Calculated properties

RbNaTeI6 in P312 by DFT (PBEsol) → elastic constant C33 5.95 GPa, elastic constant C44 3.95 GPa
NbTiLa2Ge2 in P-4m2 by hybrid DFT (HSE06) → elastic constant C33 53.80 GPa, elastic constant C44 27.95 GPa, Voigt-Reuss-Hill Poisson ratio ν_VRH 0.250, polycrystalline longitudinal elastic wave velocity vl 3.825 km s⁻¹, transverse acoustic velocity vT in polycrystalline form 2.210 km s⁻¹, Debye temperature derived from elastic moduli 253.8 K
Sc2LaNO2 in P-3m1 by DFT (PBEsol) → elastic constant C33 311.6 GPa, elastic constant C44 129.7 GPa, free-carrier plasma energy averaged over all directions 4.243 eV, intraband plasma energy for polarisation parallel to the basal plane 4.570 eV, c-axis Drude plasma frequency 3.498 eV, orientationally averaged ρλ figure of merit 18.85 10⁻¹⁶ Ω m²
Ti2RuSi2 in P4/mbm by DFT (PBEsol) → elastic constant C33 228.5 GPa, elastic constant C44 124.6 GPa, Voigt-Reuss-Hill Poisson ratio ν_VRH 0.258, polycrystalline longitudinal elastic wave velocity vl 7.478 km s⁻¹, transverse acoustic velocity vT in polycrystalline form 4.271 km s⁻¹, Debye temperature derived from elastic moduli 582.3 K
Zn4Ag3Co in P4/mmm by DFT (PBEsol) → elastic constant C33 140.1 GPa, elastic constant C44 69.05 GPa, Voigt-Reuss-Hill Poisson ratio ν_VRH 0.341, polycrystalline longitudinal elastic wave velocity vl 4.435 km s⁻¹, transverse acoustic velocity vT in polycrystalline form 2.177 km s⁻¹, Debye temperature derived from elastic moduli 300.7 K
Ni3Ti5 in P4/mmm by DFT (r2SCAN) → elastic constant C33 168.3 GPa, elastic constant C44 67.78 GPa, Voigt-Reuss-Hill Poisson ratio ν_VRH 0.352, polycrystalline longitudinal elastic wave velocity vl 6.019 km s⁻¹, transverse acoustic velocity vT in polycrystalline form 2.878 km s⁻¹, Debye temperature derived from elastic moduli 397.6 K
Ti2N2O in I4/mmm by WC → elastic constant C33 251.7 GPa, elastic constant C44 27.19 GPa, Voigt-Reuss-Hill Poisson ratio ν_VRH 0.391
Sn4GaZnRh6 in P6/mmm by DFT (PBEsol) → elastic constant C33 287.2 GPa, elastic constant C44 65.68 GPa, Voigt-Reuss-Hill Poisson ratio ν_VRH 0.313, polycrystalline longitudinal elastic wave velocity vl 5.061 km s⁻¹, transverse acoustic velocity vT in polycrystalline form 2.641 km s⁻¹, Debye temperature derived from elastic moduli 332.8 K